DFT results

Crystal & System & Method & Remark & Shortest bond from adsorbate As to surface Rh [Å] \\
\hline
AsH3 adsorbed on bare Rh(111) & coverage 1.01 per nm², intact & rev-vdW-DF2 & at best metastable, as a reacted form is lower in r2SCAN+rVV10 & 2.37 \\